| crystal | space group | theory | result |
|---|---|---|---|
| europium trihydroxide (Eu(OH)$_3$) | P2$_1$/m | r2SCAN+rVV10 | volume 10.0 Å^3/atom |
| KGeON | Pca2$_1$ | HSE06 | calculated E$_{gap}$ 4.47 eV |